First-principles data

crystal, system, theory, result
first intermediate in the aqueous cleavage of the Si-O bond of Si(OH)3-OH by HF, "6 further explicit waters, etchant at 1 mol/L, associative path; at this point: adduct", B3LYP-D4/C-PCM, Si-O distance (bond to the leaving group) 1.683 Å; Si-F distance (new bond) 1.796 Å; angle between the new bond and the bond to the leaving group 88 degrees
the fourth transition state in the aqueous cleavage of the Si-O bond of Si(OH)2F-OH by acid hydrolysis with H3O⁺, "3 further explicit waters, etchant at 1 mol/L, associative path; at this point: Si-O breaks", B3LYP-D4/C-PCM, Si-O distance (bond to the leaving group) 2.322 Å; magnitude of the imaginary frequency 129 cm-1
third transition state in the aqueous cleavage of the Si-O bond of Si(NH2)3-OSiH3 (a cluster model of silicon oxynitride) by water (helped by NH3), "3 further explicit waters, etchant at 1 mol/L, associative path; at this point: Si-O breaks", B3LYP-D4/C-PCM, Si-O distance (bond to the leaving group) 2.463 Å; magnitude of the imaginary frequency 105 cm-1
fourth transition state in the aqueous cleavage of the Si-O bond of SiF3-OZr(OH)3 (a cluster model of a silicate of Zr) by HF2⁻, "3 further explicit waters, etchant at 1 mol/L, associative path; at this point: Si-O breaks", B3LYP-D4/C-PCM, Si-O distance (bond to the leaving group) 3.149 Å; magnitude of the imaginary frequency 77 cm-1
second saddle point along the reaction path for Si–O bond rupture by H3PO4 in water-solvated SiF3-OSi(OH)3 (cluster model for SiO2), "1 further explicit water, etchant at 1 mol/L, associative path; at this point: Si-O forms", B3LYP-D4/C-PCM, Si-O distance (bond to the leaving group) 1.677 Å; magnitude of the imaginary frequency 52 cm-1; Si-O distance (forming bond) 2.441 Å; angle between the forming bond and the bond to the leaving group 81 degrees
the third transition state in the aqueous cleavage of the Si-O bond of Si(OSiH3)(OH)2-OH (a cluster model of SiO2) by HF with H3PO4, "3 further explicit waters, etchant at 1 mol/L, its parts already together, associative path; at this point: Si-O breaks", B3LYP-D4/C-PCM, Si-O distance (bond to the leaving group) 2.234 Å; magnitude of the imaginary frequency 115 cm-1
the first transition state in the aqueous cleavage of the Si-O bond of Si(OH)3-OAs(OH)2 (a cluster model of arsenic-doped oxide) by HO2⁻ (keeping its O-O bond), "3 further explicit waters, etchant at 1 mol/L, associative path; at this point: Si-O forms", B3LYP-D4/C-PCM, Si-O distance (bond to the leaving group) 1.656 Å; magnitude of the imaginary frequency 181 cm-1; Si-O distance (forming bond) 2.292 Å; angle between the forming bond and the bond to the leaving group 87 degrees
fourth intermediate in the aqueous cleavage of the Si-O bond of SiF3-OHf(OH)3 (a cluster model of a silicate of Hf) by water (helped by H3PO4), "3 further explicit waters, etchant at 1 mol/L, associative path; at this point: adduct", B3LYP-D4/C-PCM, Si-O distance (bond to the leaving group) 1.872 Å
intermediate formed during F⁻-induced Si–O scission of the SiO2 model cluster Si(OH)2F-OSiH3 in water, "6 further explicit waters, etchant at 1 mol/L, associative path; at this point: adduct", B3LYP-D4/C-PCM, Si-O distance (bond to the leaving group) 1.670 Å
"3rd TS of Si-O scission in SiO2 wet etching (etchant HF, water solvent, cluster model SiF3-OSiH3)", "2 further explicit waters, etchant at 1 mol/L, associative path; at this point: Si-O breaks", B3LYP-D4/C-PCM, Si-O distance (bond to the leaving group) 2.925 Å; magnitude of the imaginary frequency 64 cm-1
second intermediate in the aqueous cleavage of the Si-O bond of Si(OH)3-OSi(OH)2F (a cluster model of SiO2) by acid hydrolysis with H3O⁺, "3 further explicit waters, etchant at 1 mol/L, associative path; at this point: adduct", B3LYP-D4/C-PCM, Si-O distance (bond to the leaving group) 1.931 Å
first intermediate in the aqueous cleavage of the Si-O bond of Si(CH3)(OH)2-OSi(OH)3 (a cluster model of a low-k organosilicate) by HF with HCl, "3 further explicit waters, etchant at 1 mol/L, its parts already together, associative path; at this point: adduct", B3LYP-D4/C-PCM, Si-O distance (bond to the leaving group) 1.647 Å; Si-F distance (new bond) 1.748 Å; angle between the new bond and the bond to the leaving group 93 degrees